{"compound": "DyAlB4", "space_group": "Cmmm", "method": "r2SCAN", "bulk resistivity at room temperature [μΩ·cm]": 11.0}